Calculations on Fe substituting for Hf (Fe$_{\mathrm{Hf}}$) in monoclinic hafnium dioxide in P2$_1$/c (charge +2, spin 3, about C1 symmetry, nucleus: Fe with 6 O at 1.80 to 2.21 Å, part of the defect and with the most spin) with DFT-HSE06 (remark: transition-metal guests' couplings missed their lab check; a lower, rearranged state exists; the orbital term is left out, and may be large) yield a ⁵⁷Fe hyperfine coupling constant A$_1$ (principal values A$_1$, A$_2$, A$_3$ in order of increasing magnitude) of -4.74 MHz, a principal value of A(⁵⁷Fe) with the middle absolute value of -11.2 MHz, a largest-magnitude principal value of the ⁵⁷Fe hyperfine tensor of -11.4 MHz and a core-polarization contribution to the ⁵⁷Fe isotropic hyperfine coupling constant of -20.8 MHz. With DFT (LDA), we obtain for wurtzite AlN with Mg on 8.33% of the cation sites and Si on 8.33% of the cation sites ((0001) film at +2% biaxial strain, one quasi-random Al40Mg4Si4N48 cell) (remark: the same calculation in r2SCAN+rVV10 missed its lab check) a thickness-extensional coupling factor squared, k_t² of 14.3 %.